Calculated properties

DFT (PBE) predicts that a neutral cobalt-on-silicon antisite (CoSi) (next to 3 Co, 1 Ni and 6 Si) in NiCoSi4 (C2/m, monoclinic) (calculated in a cell of 36 atoms) (remark: doubtful) has a total spin magnetic moment of the cell of 1.743 μB and a maximum site-projected spin moment of 1.262 μB.

DFT (PBE) gives a neutral Ga-on-Se antisite in Ga4SeS3 (P3m1) (under -0.8% of biaxial strain in the (0001) plane, 32-atom cell) (remark: doubtful) a total spin magnetic moment of the cell of 0.000 μB and a maximum site-projected spin moment of 0.000 μB.

HSE06 hybrid DFT gives a neutral scandium-site vacancy (VSc) (site 3 of 3) in InSc5N6 (P-3m1, trigonal) (calculated in a cell of 48 atoms) (remark: doubtful) a total spin magnetic moment of the cell of 1 μB.

HSE03 predicts that chlorine substituting for sulfur (ClS) (next to 3 Cd and 3 Mg) in ZnCdMg2S4 (R-3m, rhombohedral) (25% Cl substitution) (remark: doubtful) has a total spin magnetic moment of the cell of 0.105 μB and a maximum site-projected spin moment of 0.045 μB.

DFT (PBEsol) predicts that phosphorus substituting for selenium (PSe) in a sheet of molybdenum(IV) selenide (12.5% P substitution) (remark: doubtful: the moment doesn't fit the electron count, so bands are partly filled on this k-mesh) has a total spin magnetic moment of the cell of 0.875 μB and a maximum site-projected spin moment of 0.162 μB.

PBEsol+D3(BJ) gives germanium substituting for phosphorus (GeP) (site 1 of 2) in Ga3PAs2 (P3m1, trigonal) (1 out of 6) (remark: doubtful) a total spin magnetic moment of the cell of 0.159 μB and a maximum site-projected spin moment of 0.009 μB.

optB88-vdW gives germanium substituting for aluminum (GeAl) (site 3 of 4) in Al4Se3S (P3m1, trigonal) (1 out of 16) (remark: doubtful) a total spin magnetic moment of the cell of 0.002 μB and a maximum site-projected spin moment of 0.000 μB.

r2SCAN meta-GGA predicts that germanium substituting for gallium (GeGa) (site 4 of 6) in Ga2PAs (P3m1, trigonal) (1 out of 18) (remark: doubtful) has a total spin magnetic moment of the cell of 0.375 μB and a maximum site-projected spin moment of 0.060 μB.

DFT-LDA predicts that P substituting for O (site 2 of 3) in CO2 (Ima2) (4.17% P) has a total spin magnetic moment of the cell of 1 μB and a maximum site-projected spin moment of 0.732 μB.

HSE06+D3(BJ) predicts that germanium substituting for phosphorus (GeP) in hexagonal trilithium phosphide (biaxial ε∥ = +2% on (0001), 12.5% Ge) (remark: doubtful) has a total spin magnetic moment of the cell of 0.000 μB and a maximum site-projected spin moment of 0.000 μB.

r2SCAN meta-GGA predicts that O substituting for F in CaF2 (Fm-3m) (1 in 16) has a total spin magnetic moment of the cell of 1 μB and a maximum site-projected spin moment of 0.717 μB.

PBE+D3 gives a neutral nitrogen-site vacancy (VN) (next to 3 Ga and 1 In) in Ga3InN4 (Amm2, orthorhombic) (biaxial ε∥ = -0.5% in (010) ({110} in cubic indices), 32 atoms/cell) (remark: doubtful) a total spin magnetic moment of the cell of 0.329 μB and a maximum site-projected spin moment of 0.055 μB.

r2SCAN+D3(BJ)-ATM predicts that zinc substituting for gallium (ZnGa) in AlGaSc2O6 (R3, rhombohedral) (1 out of 4) has a total spin magnetic moment of the cell of 1 μB and a maximum site-projected spin moment of 0.124 μB.

B3LYP predicts that nitrogen substituting for oxygen (NO) (site 2 of 2) in orthorhombic perovskite lanthanum orthochromite (8.33% N substitution) (remark: not the ground state) has a total spin magnetic moment of the cell of 11 μB and a maximum site-projected spin moment of 2.742 μB.

r2SCAN meta-GGA predicts that a neutral sulfur-site vacancy (VS) in a sheet of titanium disulphide (calculated in a cell of 48 atoms) (remark: doubtful: the moment doesn't fit the electron count, so bands are partly filled on this k-mesh) has a total spin magnetic moment of the cell of 1 μB and a maximum site-projected spin moment of 0.072 μB.

DFT (PBE) gives iridium substituting for ruthenium (IrRu) in RuLaBa2O6 (R-3, rhombohedral) (14.3% Ir substitution) (remark: doubtful: the moment doesn't fit the electron count, so bands are partly filled on this k-mesh) a total spin magnetic moment of the cell of 15.74 μB and a maximum site-projected spin moment of 1.858 μB.